DFT results

r2SCAN gives the (110) surface of Ca2BiAs (space group P4/mmm) (7.5 Å film) a mean distance to the nearest neighbour of 3.148 Å, a distance between the film's outermost nuclei of 5.544 Å and a shortest distance between two atoms of 3.038 Å.